Cd2Zr2Zn [I4/mmm] (on the lattice of Mg2Zr2Zn) was studied in r²SCAN, where its average distance from each atom to its closest neighbor equals 2.978 Å and its mean distance between the cadmium site and the 12 closest atoms equals 3.130 Å.
CrZr7 [Cmmm, orthorhombic] (in the Ta7Cr lattice) was studied in r²SCAN, where its average distance from each atom to its closest neighbor equals 2.737 Å and its avg. 1NN shell distance (Zr site) equals 3.013 Å.
Within r²SCAN, Pt3InSb [P-6m2] (on the lattice of Ni3InSb) is found to have an average distance from each atom to its closest neighbor of 2.477 Å and a mean distance between the platinum site and the 11 closest atoms of 2.671 Å.
Within r²SCAN, GaZnAgSr [R3m, rhombohedral] (in the SrPdZnGa lattice) is found to have an average distance from each atom to its closest neighbor of 2.763 Å and a mean distance between the silver site and the 6 closest atoms of 2.694 Å.
PdCaO3 [P63mc, hexagonal] (in the BaPdO3 lattice) was studied in HSE06, where its average distance from each atom to its closest neighbor equals 2.031 Å and its mean distance between the calcium site and the 9 closest atoms equals 2.865 Å.
LaK2RbBr6 [R3, rhombohedral] (in the RbK2LaI6 lattice) was studied in r²SCAN, where its average distance from each atom to its closest neighbor equals 3.161 Å and its mean distance between the bromine site and the 4 closest atoms equals 3.490 Å.
Ti3S5Se [Cm, monoclinic] (in the Hf3S5Se lattice) was studied in r2SCAN+D3(BJ), where its average distance from each atom to its closest neighbor equals 2.455 Å and its mean distance between the titanium site and the 6 closest atoms equals 2.497 Å.
Within r2SCAN+D3(BJ), Mo3S3Se2Te [Cm, monoclinic] (+1.5% equibiaxial strain in (001), other strain components zero) is found to have an average distance from each atom to its closest neighbor of 2.472 Å, a shortest S–neighbor distance in the first coordination shell of 2.400 Å and a d_max from S to its first coordination shell of 2.429 Å.
Within r²SCAN, rhombohedral antimony (shear strain of +1.12% between the [1-100] and [0001] directions) is found to have an average distance from each atom to its closest neighbor of 2.917 Å, a shortest Sb–neighbor distance in the first coordination shell of 2.917 Å and a d_max from Sb to its first coordination shell of 2.923 Å.
Within r²SCAN, AgPdSc [Cmcm, orthorhombic] (in the ScPdZn lattice) is found to have an average distance from each atom to its closest neighbor of 2.676 Å and a mean distance between the silver site and the 12 closest atoms of 2.891 Å.
Within r²SCAN, Sr2PdPtSb2 [Pc] (on the lattice of Sr2PdPtAs2) is found to have an average distance from each atom to its closest neighbor of 2.755 Å and a mean distance between the antimony site and the 3 closest atoms of 2.496 Å.
orthorhombic tin monosulfide [Pnma, orthorhombic] (+3% equibiaxial strain in (100), other strain components zero) was studied in r²SCAN, where its average distance from each atom to its closest neighbor equals 2.631 Å, its shortest Sn–neighbor distance in the first coordination shell equals 2.631 Å and its d_max from Sn to its first coordination shell equals 2.667 Å.
Within HSE06, Cu2LiKBr4 [I222, orthorhombic] (+1% axial strain along [010] at fixed cross-section) is found to have an average distance from each atom to its closest neighbor of 2.472 Å, a shortest Cu–neighbor distance in the first coordination shell of 2.282 Å and a d_max from Cu to its first coordination shell of 2.675 Å.
Within r²SCAN, In2Cu2Ni2TiZr [P-4m2, tetragonal] (in the ZrTiPd2Cu2In2 lattice) is found to have an average distance from each atom to its closest neighbor of 2.743 Å and a mean distance between the nickel site and the 14 closest atoms of 2.958 Å.
Al3NiRu2 [P-3m1, trigonal] (+4.5% equibiaxial strain in (0001), other strain components zero) was studied in r²SCAN, where its average distance from each atom to its closest neighbor equals 2.534 Å, its shortest Ni–neighbor distance in the first coordination shell equals 2.540 Å and its d_max from Ni to its first coordination shell equals 2.661 Å.
Ga2CO [R-3m, rhombohedral] (in the Al2CO lattice) was studied in r²SCAN, where its average distance from each atom to its closest neighbor equals 1.952 Å and its avg. 1NN shell distance (Ga site) equals 2.023 Å.